Simulation summary

* AuTlBr4 (No. 12), (010) in-plane biaxial strain of -2.25%, no out-of-plane cell relaxation: DFT (LDA) (remark: doubtful: differences from other cells or methods may come from unequal k-meshes, smearings or other settings) lowest ω_opt(Γ) (< 0 if imaginary) 40.77 cm⁻¹
* ZrPd3 (No. 221): DFT-PBEsol lowest ω_opt(Γ) (< 0 if imaginary) 142.0 cm⁻¹, dimensionless electron–phonon coupling λel-ph 0.092, conduction-electron mean free path at room temperature 53.56 nm
* chalcopyrite MgSnP2: r2SCAN+D3(BJ)-ATM lowest ω_opt(Γ) (< 0 if imaginary) 89.07 cm⁻¹, average ε∞ 8.075, directionally averaged long-wavelength refractive index 2.842
* KGaSnS4 (No. 82): MACE-MPA-0 (machine-learned potential) lowest ω_opt(Γ) (< 0 if imaginary) 67.61 cm⁻¹